{"formula": "Sr7SnB6O18", "sg": "R-3, #148", "xc": "r2SCAN meta-GGA", "elastic stiffness C11 [GPa]": 108, "elastic stiffness C12 [GPa]": 31.3, "elastic stiffness C13 [GPa]": 51.4, "elastic stiffness C33 [GPa]": 154, "elastic stiffness C44 [GPa]": 43.4, "elastic stiffness C14 [GPa]": -2.6}
{"formula": "Ta3B2", "sg": "P4/mbm, #127", "xc": "r2SCAN meta-GGA", "ħω_p (intraband, unscreened) [eV]": 4.76, "smallest principal value of unscreened ħω_p [eV]": 4.32, "lowest plasmon energy [eV]": 23.20, "percentage of solar radiation absorbed by an opaque slab [%]": 44, "daylight transmittance of a 10 nm film [%]": 21, "spectral width of the hyperbolic regime [eV]": 0.00}